First-principles data

WMoSSe3 (Pmn21) was studied in PBE+D3(BJ), where its longest W–neighbour distance in the first coordination sphere equals 2.530 angstrom.
Within r2SCAN meta-GGA, HfWO5 (Pmn21) (-1.5% uniaxial strain along [001]) is found to have a longest W–neighbour distance in the first coordination sphere of 2.180 angstrom and an average strain perpendicular to the loading direction of 0.479 %.
silver indium tungstate (P2/c) (-1.6% biaxial strain in the (001) plane) was studied in r2SCAN meta-GGA, where its longest W–neighbour distance in the first coordination sphere equals 2.195 angstrom and its ε_zz (z normal to the (001) plane) equals 1.285 %.
Within DFT (PBEsol), ordered Na0.5Li0.5WO2 (C2/m) (+1.5% uniaxial strain along [010]) is found to have a longest W–neighbour distance in the first coordination sphere of 2.154 angstrom and an average strain perpendicular to the loading direction of -0.344 %.
W2MoSi6 (C222) (+1% biaxial strain in the (001) plane) was studied in DFT (PBE), where its longest W–neighbour distance in the first coordination sphere equals 2.712 angstrom and its ε_zz (z normal to the (001) plane) equals -0.637 %.
Within PBE+D3(BJ), NbW2MoS8 (Imm2) (-1.5% uniaxial strain along [001]) is found to have a longest W–neighbour distance in the first coordination sphere of 2.414 angstrom and an average strain perpendicular to the loading direction of 0.262 %.
Within DFT (PBEsol), WMoO6 (P21) (-0.75% uniaxial strain along [010]) is found to have a longest W–neighbour distance in the first coordination sphere of 2.148 angstrom and an average strain perpendicular to the loading direction of -0.284 %.
Within DFT (PBE), ordered Pb3WO5Br1.5Cl0.5 (Amm2) (+1% uniaxial strain along [001]) is found to have a longest W–neighbour distance in the first coordination sphere of 1.939 angstrom and an average strain perpendicular to the loading direction of -0.236 %.
Within DFT (PBEsol), WReO6 (Pmma) (+2% uniaxial strain along [100]) is found to have a longest W–neighbour distance in the first coordination sphere of 1.920 angstrom and an average strain perpendicular to the loading direction of -0.687 %.
ZrWGa6 (C2/m) (-2% biaxial strain in the (010) plane) was studied in DFT (PBE), where its longest W–neighbour distance in the first coordination sphere equals 2.935 angstrom and its ε_zz (z normal to the (010) plane) equals 1.789 %.
Within DFT-LDA, cubic tungsten trioxide (-0.8% biaxial strain in the (110) plane) (remark: doubtful) is found to have a longest W–neighbour distance in the first coordination sphere of 1.880 angstrom.
Within rev-vdW-DF2, SnWSe4 (P2/m) (at 4 GPa) is found to have a longest W–neighbour distance in the first coordination sphere of 2.555 angstrom and a (V − V_0)/V_0 of -7.946 %.